Computed values

Q: What does rev-vdW-DF2 give for the conversion of MoCl4(g) + 4/3 (CH3)3CNH2(g) to Mo(s) + 4/3 CH3C(CH2)CH3(g) + 2/3 N2(g) + 4 HCl(g) (remark: this method missed its lab check, putting depositions too far uphill)?
A: The reaction energy from total electronic energies is 2.52 eV, the ΔG_rxn (200 °C, each gas at 1 bar) is -0.36 eV, the ΔG_rxn (300 °C, each gas at 1 bar) is -0.85 eV and the ΔG_rxn (400 °C, each gas at 1 bar) is -1.35 eV.

Q: What does optB88-vdW//rev-vdW-DF2 give for the reaction Ru(acac)3(g) + 57/2 O3(g) → Ru(s) + 9 CO2(g) + 6 CO(g) + 57/2 O2(g) + 21/2 H2O(g) (acac: acetylacetonate) (remark: this method missed its lab check, putting depositions too far uphill)?
A: The reaction energy from total electronic energies is -90.62 eV, the ΔG_rxn (200 °C, each gas at 1 bar) is -108.08 eV, the ΔG_rxn (300 °C, each gas at 1 bar) is -111.70 eV and the ΔG_rxn (400 °C, each gas at 1 bar) is -115.24 eV.